tantalum selenide (Ta2Se5) (Cmmm), under 2 GPa pressure / WC (remark: doubtful: the average over energy may be far from the value at the Fermi level itself, and can even change the other way) / density of states within about 0.2 eV of the Fermi energy: 0.594 states/eV per atom
RuCoPtSi6 (Imm2), +0.75% biaxial strain in the (100) plane / LAK / density of states within about 0.2 eV of the Fermi energy: 0.169 states/eV per atom / ΔE vs. the undeformed cell: 1.449 meV per atom / average of the two in-plane principal stresses (tension taken as positive): 2.364 GPa
Sn2STe (Pm), on the lattice of Ge2STe / PBEsol / density of states within about 0.2 eV of the Fermi energy: 0.188 states/eV per atom / average vF: 5.881 10⁵ m/s
Sn2MoS2Se4 (P-3m1) / rSCAN / density of states within about 0.2 eV of the Fermi energy: 0.207 states/eV per atom